First-principles data

Q: What does r²SCAN give for an ordered alloy with Te substituting for 1 of 16 Cu atoms in Cu [Fm-3m] (neutral Im-3m Cu15Te cell)?
A: The average lattice parameter a referred to the host unit cell is 3.659 Å.

Q: What does GGA-PBEsol give for an ordered alloy with Zn substituting for 1 of 16 W atoms in W [Im-3m] (charge-neutral W15Zn cell with Pm-3m symmetry)?
A: The average lattice parameter a referred to the host unit cell is 3.146 Å.